{"formula": "low-density amorphous InGaZnO₄ (5.24 g/cm³)", "case": "O atom (bonded to 3 In; 3.34 Å from the defect) at interstitial H (charge -1; as H on metal; nearest metals Ga at 1.6 Å, Zn at 1.7 Å, In at 3.3 Å, Ga at 3.4 Å and In at 3.4 Å)", "xc": "HSE06 on r2SCAN geometries", "remark": "such values missed their lab check; a learned potential made the glass; usually not the lowest form at this charge", "¹⁷O NMR quadrupolar coupling parameter C_Q [MHz]": 5.33}